Simulation summary

BaPtAl6 (P4/mmm) by GGA-PBEsol → minimum optical phonon frequency ω_min at the Γ point (imaginary modes negative) 85.65 cm⁻¹, phonon resistivity ρph perpendicular to c at room temperature 11.51 μΩ-cm, ρc (phonon-limited, 300 K) 27.29 μΩ-cm, total EPC strength λ 0.267, electron mean free path at room temperature 13.95 nm
Mg2SeTe (R-3m), +1% uniaxial strain along [1-100] by r²SCAN → a 4.065 angstrom, lattice parameter c 19.75 angstrom, mass density 4.526 g/cm3, mean nearest-neighbor separation 2.823 angstrom, minimum first-shell distance around Se 2.790 angstrom, longest Se bond length in the first coordination shell 2.818 angstrom
RbMg2BO3Br2 (R32) by GGA-PBEsol → static relative permittivity 4.4
NiAuBi2 (P-3m1) by DFT-LDA → cell volume per atom 21.5 Å³ per atom
Mn2Fe4Al3In3 (I4/mmm) by HSE (remark: doubtful: it relaxed to a cell whose proportions differ from the given one's by over 8%) → cell volume per atom 16.5 Å³ per atom
Zr2N (P42/mnm) by GGA-PBEsol → mass density 6.915 g/cm3, mean nearest-neighbor separation 2.249 angstrom, a 5.368 angstrom, lattice parameter c 3.274 angstrom, average of the 3 shortest interatomic distances from the Zr site 2.251 angstrom
Pt2Cu2InSn (I4mm) by MACE-MPA-0 (machine-learned potential) → cell volume per atom 17.2 Å³ per atom
Pt2Au3 (R-3m), +2% biaxial strain in the (0001) plane, other dimensions held by r²SCAN (remark: without LO-TO splitting) → highest Γ-point phonon frequency 148 cm⁻¹